DFT results

[LAK ΔSCF on r2SCAN geometries] amorphous InGaZnO4, In atom (with a share of the trapped electrons; neighbours O at 2.12, 2.13, 2.21 and 2.27 Å; nearest metal In at 2.83 Å; 1.78 Å from the defect) at an O vacancy with one H 3.5 Å away (charge -1; as H on metal; the missing O was bonded to 3 In and 1 Ga; the metals nearest to the vacant site are In at 1.6 Å, In at 1.8 Å, In at 2.2 Å, Zn at 3.5 Å and Ga at 3.6 Å) (remark: not checked against measurements; a learned potential made the glass; metals trap two of the electrons, and in HSE06 such forms are almost never as stable as charge +1; without the cell's charged background, about 0.2 eV higher per unit of positive charge): In 3d XPS binding energy shift vs. the mean over In atoms in the defect-free film = -0.08 eV